First-principles data

r²SCAN+rVV10 run on ordered Mg0.5Zn0.5Se in P-4m2, P_i center, atomically ordered alloy (remark: the guest may have taken a host atom's site) finished: shortest P–Se bond length, q = +3 = 2.29 Å